{"compound": "Mg2GeO4", "space_group": "Fddd", "system": "neutral Mg vacancy, 28-atom cell", "method": "DFT (r2SCAN)", "theoretical largest spacing between adjacent energy levels near the Fermi level [eV]": 3.851, "theoretical ε(lowest unoccupied) − ε(highest occupied) [eV]": 0.000, "measured": "Mg2GeO4 (spinel, Fd-3m): optical gap = 5.1 eV (film, spectroscopic ellipsometry)"}
{"compound": "MgTa2N4", "space_group": "Cmcm", "method": "DD-r2SCANH", "theoretical largest spacing between adjacent energy levels near the Fermi level [eV]": 1.268, "theoretical ε(lowest unoccupied) − ε(highest occupied) [eV]": 1.268}